First-principles data

## BSe in R3m, sheet, 4 layers
HSE06+D3 results
electron effective mass m*: 0.29 m₀

## Ag2InAsTe4 in I-4
HSE results
theoretical largest eigenvalue gap in the neighborhood of the Fermi level: 1.069 eV
theoretical electronic gap between occupied and empty levels: 1.069 eV